Simulation summary

Q: What does a mean-field microkinetic model on rev-vdW-DF2 (worse than guessing on published processes) give for thermal ALD of Rh on Rh(111) from Rh(EtCp)(cod), then O2, then H2 (doses: 10 Pa for 2 s then 100 Pa for 10 s then 100 Pa for 10 s, with 5 s purges, cod: 1,5-cyclooctadiene) (remark: this model missed its lab check; the model has no sink for the precursor's carbon, so any that stays limits growth; self-limited growth)?
A: The net Rh growth per cycle (200 °C) is 1.4 atoms/nm², the net Rh growth per cycle (300 °C) is 1.3 atoms/nm² and the net Rh growth per cycle (400 °C) is 1.2 atoms/nm².